Computed values

Crystal, Space group, Case, Theory, Electronic density of states near the Fermi level (within about 0.4 eV) [states/eV per atom]
Ir2LaB2N, #139, "Rh(Ir), 1/10 substitution", BEEF-vdW, 0.191